{"formula": "intermetallic Ag₂AuIn", "sg": "P3m1, No. 156", "case": "(112̄0)-oriented surface, d_slab = 6.0 Å", "xc": "r2SCAN", "work function [eV]": 4.30}
{"formula": "ordered Cs₀.₇₅Na₀.₂₅Te", "sg": "Immm, No. 71", "case": "(010)-oriented surface, d_slab = 16.1 Å", "xc": "r2SCAN+D3(BJ)", "work function [eV]": 3.50}